Simulation summary

Crystal; Case; Theory; Remark; Result
bare Au(111); ordered monolayer of the sulfonic acid C4H10O3S (R-SO3H → RSO3* + ½ H2, R = butyl), 3.92 molecules per nm², 2 per cell; optB88-vdW on rev-vdW-DF2 geometries; "not checked against measurements; without the herringbone reconstruction"; monolayer formation energy per molecule from the uncoated substrate and the vapor (negative values favorable) -0.60 eV
(001) face of bare monoclinic ZrO₂; ordered monolayer of the alcohol C12H26O (R-OH → RO* + H*, R = dodecyl, H* on a surface anion), 2.48 molecules per nm², 2 per cell; optB88-vdW on rev-vdW-DF2 geometries; "not checked against measurements; the surface may rebuild to a lower form; includes a rearrangement of the surface"; monolayer formation energy per molecule from the uncoated substrate and the vapor (negative values favorable) -3.27 eV
clean ruthenium (0001) surface; ordered monolayer of the thiol C18H38S (R-SH → RS* + ½ H2, R = octadecyl), 5.29 molecules per nm², 1 per cell; optB88-vdW on rev-vdW-DF2 geometries; not checked against measurements; monolayer formation energy per molecule from the uncoated substrate and the vapor (negative values favorable) -4.01 eV
bare rutile SnO2(110); ordered monolayer of the phosphonic acid C11H25O3P (R-PO(OH)2 → RPO3H* + H*, R = undecyl, H* on a surface anion), 4.66 molecules per nm², 2 per cell; rev-vdW-DF2; "not checked against measurements; sensitive to the slab's thickness; not every molecule is bonded to the surface; a proton has passed between the heads, so the equation gives their average form"; "monolayer formation energy per molecule from the uncoated substrate and the vapor (negative values favorable) -3.38 eV; ΔE_rxn per unit area (vs uncoated surface + gas, negative if exothermic) -15.7 eV/nm²"